Simulation summary

formula, space group, case, functional, remark, result
Pt(cyclo-CCHCHCHCH)(CH3)3* → Pt(CH3)3* + cyclo-CCHCHCHCH* on Pt(111), -, -, harmonic transition-state theory on RPBE//rev-vdW-DF2, "an adsorbate's ring lies on the surface, and has nearly left its metal; a pose with a barely broken bond is lower; the saddle has no imaginary mode on a rigid slab", log₁₀ of the forward rate constant kf (s⁻¹) at 200 °C 12.4; log₁₀ of the forward rate constant kf (s⁻¹) at 300 °C 12.5; log₁₀ of the forward rate constant kf (s⁻¹) at 400 °C 12.7
reactant complex of the gas-phase abstraction NbH3Cp2 + NH2 → NbH2Cp2 + NH3, -, doublet spin state, PW6B95-D3(BJ)//ωB97X-D3(BJ), not checked against measurements, enthalpy change from the free reactants at 298 K -15.1 kJ/mol
clean TiN(100) surface, -, "one impact of a neutral 50 eV Ar atom, incident perpendicular to a 0 K slab, targeted 0.1 Å from the middle of the widest opening between the top atoms, undeflected path passing 1.40 Å from one top N atom and 1.58 Å from another, depths positive below and negative above the uppermost host atom", r²SCAN molecular dynamics, "one trajectory, not a mean", projectile depth d(t = 29.7 fs) 0.03 Å; projectile depth d(t = 94.5 fs) 0.28 Å; projectile depth d(t = 137.8 fs) -1.58 Å; projectile depth d(t = 159.8 fs) -2.87 Å; projectile depth d(t = 190.6 fs) -4.78 Å
ditungsten carbide, "P-31m, no. 162", "Fe diffusing by the vacancy mechanism, W-site substitutional–vacancy pair, vacancy also on the W site", optB86b-vdW on r²SCAN geometries, not checked against measurements; activation energies built on it missed their lab check, "migration energy along [001] 2.63 eV; upper limit on the migration energy for diffusion in all three dimensions 2.67 eV; highest saddle-point energy for solute jumps, relative to the most stable solute–vacancy pair 1.73 eV"
amorphous In-Ga-Zn oxide (In:Ga:Zn = 2:1:3), -, "O atom (bonded to 4 Zn; 2.99 Å from the defect) at an O vacancy (charge +2; the missing O was bonded to 1 In, 1 Ga and 2 Zn; nearest metals Zn at 2.1 Å, Zn at 2.3 Å, In at 2.4 Å, Ga at 2.4 Å and Zn at 3.3 Å)", LAK on r²SCAN geometries, such values missed their lab check; a learned potential made the glass, ¹⁷O quadrupolar coupling constant C_Q -1.71 MHz
a free-standing (100) film of 6 cation layers cut from polar orthorhombic (Pca21) ZrO2, -, "polar axis c, 1×2 cell, bare, doped with 2 Sm for Zr and 1 O vacancy per 51 Å² cell, dopants in the second cation layer", PBEsol on r²SCAN+rVV10 geometries, not checked against measurements, "samarium dissolution energy (bixbyite Sm2O3 in, monoclinic ZrO2 out) 0.465 eV per Sm; Δ(E_vac,near − E_vac,far) on doping (faces near to and far from the dopants) -0.40 eV"
amorphous In-Ga oxide (In:Ga = 2:1), -, "O atom (neighbours Ga at 1.84 Å (which has 4 O), Ga at 1.92 Å (4 O), In at 2.18 Å (5 O); 3.68 Å from the defect) at an O vacancy holding one H (charge +1; as H on metal; the missing O was bonded to 1 In and 2 Ga; nearest metals In at 1.6 Å, Ga at 1.9 Å, Ga at 3.2 Å, In at 3.2 Å and Ga at 3.3 Å)", r²SCAN ΔSCF, "not checked against measurements; a learned potential made the glass; includes a lasting rearrangement of the glass; without the cell's charged background, about 0.2 eV higher per unit of positive charge", O 1s XPS binding energy shift vs. the mean over O atoms in the defect-free film 0.46 eV
"GaN (wurtzite), Cr content 25% of cation sites", -, "fully relaxed, one Ga36Cr12N48 SQS, lowest unconstrained polarization switching pathway found for 48 f.u.", LDA, "not checked against measurements; a structure has almost no gap, so the k-mesh may be too coarse; a structure wasn't relaxed in its final electronic state; an electronic state is unsure", energy barrier for polarization reversal 86.9 meV per formula unit